At the LDA level, Al3V2(001) (P4_132) (11.6 Å film) shows a work function of 4.4 eV. At the PBEsol level, GaPt2Fe(100) (I4/mmm) (3.9 Å film) shows a work function of 5.0 eV. At the HSE12 level, MnZrP(010) (Pnma) (7.2 Å film) (remark: doubtful) shows a work function of 3.8 eV. According to r2SCAN+SOC, GaFe5(100) (C2/m) (3.4 Å film) has a work function of 3.8 eV. At the rVV10 level, TcRb2Br2I4(110) (C2/m) (12.3 Å film) shows a work function of 5.3 eV. According to HSE06, Ir4ScY3(110) (P4/mmm) (6.9 Å film) has a work function of 3.9 eV. Experiment gives BaB6 (Pm-3m) a work function of 3.45 eV (Richardson constant 16 A/cm2K2). At the vdW-DF3-opt1 level, BaB6(110) (Pm-3m) (15.0 Å film) shows a work function of 4.8 eV. According to PBEsol, Mo4Ta5(110) (I4/mmm) (13.6 Å film) has a work function of 4.8 eV. According to HSE06, a (10-10) film of CoPd (about 9 Å thick ({211} on the underlying cubic axes), with Ir for the outermost Pd) (remark: doubtful) has a work function of 4.8 eV. According to LDA, a (10-10) film of Sr2Pt3Zn6 (about 13 Å thick (on the ordered crystal's own axes)) has a work function of 3.6 eV. In experiments on Ga (Cmce), the work function is 4.2 eV (metallic). According to HSE06, Ga-III(101) (9.5 Å film) (remark: doubtful) has a work function of 4.0 eV. At the optB86b-vdW level, Ta3Zr2Ge4(010) (P2_1/c) (13.9 Å film) shows a work function of 3.9 eV.